DFT results

1. aqueous cleavage of the Si-O bond of Si(CH3)2-O in the ring Si(CH3)2O(SiH2O)3 (a cluster model of a low-k organosilicate) by water (helped by H3PO4), 3 further explicit waters, etchant at 1 mol/L, direct path with no adduct: ωB97M-V/C-PCM//B3LYP-D4 (remark: this method missed its lab check) relative Gibbs energy of the pre-reactive complex (25 °C, separated reactants as zero) 26.6 kJ/mol, free energy of activation (ΔG‡) measured from the separate reactants for replacing one Si-O bond by a new Si-O bond with 2 hydrogen transfers at 25 °C 112.3 kJ/mol, Gibbs energy ΔG of the post-reactive complex relative to the reactants at infinite separation (25 °C) 34.1 kJ/mol
2. 3C-carborundum (F4̄3m), substitutional zinc on the silicon site (Zn_Si), 3C polytype, charge 0, spin 1, about C3v symmetry: HSE (remark: such values missed their lab check; not corrected for spin contamination) spin-spin dipolar zero-field splitting parameter D 1897 MHz, magnitude of the transverse zero-field splitting from dipolar spin-spin coupling alone 0.00 MHz
3. amorphous Al2O3 on amorphous InGaZnO4, Ga atom (bonded to 4 O at 1.80 to 1.89 Å; 1.2 Å from the defect's centre; 0.8 Å into the amorphous InGaZnO4 from the interface) at an O vacancy with added 2 H (charge +4; 1.9 Å into the amorphous InGaZnO4 from the interface) in a stack: r2SCAN ΔSCF on HSE06 geometries (remark: atoms' shifts narrowly missed their lab check; one small model of the interface; includes a wider rearrangement of the stack; atoms move off their sites; the passivant doesn't stay bonded at the defect) ΔE_B(Ga 2p) relative to the same atom in the defect-free system 1.98 eV
4. cleavage of adsorbed RuF₅ to adsorbed RuF₄ plus adsorbed F on Ru/Si-terminated CsCl-type RuSi(110) precovered to 3.1 N(CH₃)₂ per nm², 0.97 nm² cell: r2SCAN+rVV10//rev-vdW-DF2 (remark: the same calculation in rev-vdW-DF2 missed its lab check on clean surfaces' barriers; the saddle has no imaginary mode on a rigid slab; the clean surface's value is doubtful) ΔE_a,app (covered − clean), with gas-phase reference states -0.77 eV
5. Ti₂AlN (P6₃/mmc), vacancy-mediated migration of cadmium, on Al's site, paired with a vacancy of Al: r²SCAN Bader charge on Cd in the most stable configuration -1.19 e, magnetic moment of the cadmium atom in the minimum-energy configuration 0.01 μ_B, relaxation volume in the lowest-energy state 4.8 Å3, shortest Cd–Ti interatomic distance in the most stable configuration 2.84 Å, shortest Cd–Al interatomic distance in the most stable configuration 2.95 Å
6. adlayer of Cp on Al-terminated D023-ZrAl3(110), 2.45 nm² cell: r2SCAN+rVV10//rev-vdW-DF2 (remark: not checked against measurements) adsorbate formation energy averaged over the layer, 0.4 nm⁻², with chemical potentials set by CH₄(g) and H₂(g) 5.60 eV, adsorbate formation energy averaged over the layer, 0.8 nm⁻², with chemical potentials set by CH₄(g) and H₂(g) 5.60 eV, adsorbate formation energy averaged over the layer, 2.0 nm⁻², with chemical potentials set by CH₄(g) and H₂(g) 5.64 eV, adsorbate formation energy averaged over the layer, 2.4 nm⁻², with chemical potentials set by CH₄(g) and H₂(g) 5.70 eV, adsorbate formation energy averaged over the layer, 2.9 nm⁻², with chemical potentials set by CH₄(g) and H₂(g) 5.77 eV, adsorbate formation energy averaged over the layer, 3.3 nm⁻², with chemical potentials set by CH₄(g) and H₂(g) 5.89 eV
7. amorphous SiO₂ slab carrying 4.1 F atoms per nm² of surface, etch step (*O)2SiF2 + CH3F(g) → (*O)SiF3 + *OCH3 (CH3F breaking the Si-O back bond; once the site has reacted with 1 HF), at the Si that starts bonded to F at 1.56, F at 1.57, O at 1.60 and O at 1.60 Å, whose 1.60 Å bond breaks, 1.45 nm² cell: transition-state theory on HSE06-D3(BJ)//r2SCAN+rVV10 with a ωB97M-V cluster correction (remark: r2SCAN+rVV10 missed its lab check on barriers; one patch of a glass that a learned potential made; one site of one small amorphous model; the surface is metastable, as it has a lower form) log10 of the reaction rate per free site in s⁻¹ from the gas phase at 1 Torr and 25 °C -36.3, log10 of the reaction rate per free site in s⁻¹ from the gas phase at 1 Torr and 250 °C -20.0, log10 of the reaction rate per free site in s⁻¹ from the gas phase at 1 Torr and 600 °C -11.1, log₁₀ of the surface reaction rate constant k (s⁻¹) from the adsorbed state at 25 °C -30.0, log₁₀ of the surface reaction rate constant k (s⁻¹) from the adsorbed state at 250 °C -12.1, log₁₀ of the surface reaction rate constant k (s⁻¹) from the adsorbed state at 600 °C -2.5
8. formation of cyclo[CCCHCHCHCH]* and H* from cyclo[CCHCHCHCHCH]* on the Pt(111) facet: harmonic transition-state theory on RPBE//rev-vdW-DF2 200 °C forward rate constant, log10(k/s⁻¹) 12.2, 300 °C forward rate constant, log10(k/s⁻¹) 12.7, 400 °C forward rate constant, log10(k/s⁻¹) 13.0, log10 of the backward rate constant in site⁻¹ s⁻¹ at 300 °C and unit coverages 5.8
9. zinc-blende aluminium arsenide (F4̄3m), silicon-silicon pair (Si_Al–Si_Al), charge 0, atom: As with 1 Si at 2.34 Å and 2 Al at 2.46 Å, 2.3 Å from the defect: HSE06 ΔSCF on r2SCAN geometries (remark: such values missed their lab check; one k-point can split like atoms by about 0.3 eV) E_B(As 3d) − E_B(As 3d, perfect crystal) -0.27 eV
10. H-modified Cu(111) (9.1 H nm⁻² added to the bare surface), recoil ejection of H from the surface, kick along the outward normal to the H atom, which has 3 H-Cu bonds to the surface and is outermost, 0.66 nm² cell at 0 K, one trajectory after a recoil of 2.72 eV: r2SCAN molecular dynamics peak magnitude of the restoring force acting on the H recoil 1.99 eV/Å, vertical rise Δz of H at maximum force 0.89 Å, polar ejection angle θ as the H clears the surface 4 °, in-plane E_k of the H recoil as it escapes the surface 0.00 eV, kinetic energy of the substrate when H clears the surface 0.01 eV, maximum atomic displacement in the slab as the H atom clears the surface 0.03 Å
11. pristine Ni(111), ordered monolayer of the amine C4H11N (R-NH2 → RNH2*, R = butyl), 5.5 molecules per nm², 2 per cell: BEEF-vdW on rev-vdW-DF2 geometries (remark: not checked against measurements; uncertain by about 0.2 μB) coating-induced spin moment change of the ferromagnetic slab -0.2 μB per molecule
12. amorphous oxide of In and Zn in the atomic ratio 5:1, In atom (bonded to 6 O; 3.45 Å from the defect) at interstitial H (charge +1; as a hydroxyl; nearest metals In at 2.6 Å, In at 2.7 Å, In at 2.8 Å, In at 2.9 Å and In at 3.1 Å): HSE06 on r2SCAN geometries (remark: such values missed their lab check, which had only other elements; a learned potential made the glass) quadrupole coupling constant C_Q of ¹¹⁵In 107 MHz
13. hafnium zirconate (Pc), hydrogen-aluminum pair (Hᵢ–Al_Hf), polar orthorhombic phase, Hf and Zr in alternate (001) planes, charge +1, spin 1/2, about C1 symmetry, nucleus: Hf with 7 O at 2.08 to 2.22 Å, 2.13 Å from the atom with the most spin: HSE (remark: a lower, rearranged state exists; the isotropic part lacks core polarization) smallest-magnitude principal value of the ¹⁷⁷Hf hyperfine tensor -22.0 MHz, ¹⁷⁷Hf HFC principal value A_ii (second largest in magnitude) -22.8 MHz, ¹⁷⁷Hf principal hyperfine coupling constant (largest in magnitude) -24.7 MHz
14. indium- and lanthanum-codoped wurtzite AlN, with 16.7% and 16.7% of cation sites occupied, respectively, stress-free, one quasi-random Al32In8La8N48 cell: GGA-PBEsol low-frequency dielectric constant for E ⊥ c, clamped cell 12.76, c-axis static dielectric constant, strain-clamped 14.82
15. aqueous [CuF4(H2O)2]⁻, octahedral, triplet: ωB97M-V/SMD//B3LYP-D4 with no outer waters HOMO energy -11.421 eV, orbital energy of the possibly diffuse LUMO -2.320 eV, ΔG_solv (implicit solvent) -395.2 kJ/mol, dipole moment relative to the centre of mass 14.44 D
16. indium on the hafnium site near the interface of a-HfO₂ on a-InGa₃Zn₂O₈, 0.4 Å into the amorphous HfO2 from interface 1, at a site bonded to 6 O: HISS (remark: one site in one model; involves a charge at which the stack's own anions bond to each other; not converged with the cell's size; the same calculation in HSE06 missed its lab check) effective correlation energy U_eff at charge state 0 -0.80 eV